With DFT-PBE, we obtain for the (11-20) surface of Ni2Al5 in R-3m (5.7 Å film) a mean NN distance of 2.438 Å, a slab thickness between the outermost nuclei of 4.380 Å and a minimum atomic pair distance r_min of 2.341 Å.
With PBE+D3(BJ), we obtain for Bi3Sb3SeS2Te6 in Cm, monoclinic a V/N of 29.9 A^3/atom.
Calculations on Mg_{i}^0 in MgAl2 in P-3m1, trigonal (aluminum-rich, 24 atoms/cell) with DFT (LDA) (remark: doubtful: it includes the strain energy of another functional's geometry) yield a formation energy E_f of 2.83 eV.
Calculations on an antifluorite Ir2P(111) slab (6.5 Å thick) with DFT-PBE yield a mean NN distance of 2.380 Å, a slab thickness between the outermost nuclei of 4.590 Å and a minimum atomic pair distance r_min of 2.379 Å.
Calculations on Cd_{In} (next to 10 In and 2 Sn) in In3Sn in Cmmm, orthorhombic (1/24 substitution) with DFT-r2SCAN (remark: doubtful: it includes the strain energy of another functional's geometry) yield a substitution energy E_sub of 0.05 eV.
Calculations on the (100) surface of SrZrO3 in Pnma (11.8 Å film) with DFT-HSE06 yield a calculated bandgap of 5.15 eV.
Calculations on a Ga2AlPAs2(100) slab in I-4m2, tetragonal (5.9 Å thick) with HSE06@PBE yield a calculated bandgap of 0.86 eV.
Calculations on ZrTiN2 in P-6m2 with SevenNet-0 (machine-learned potential) yield an E_form of -1.64 eV per atom.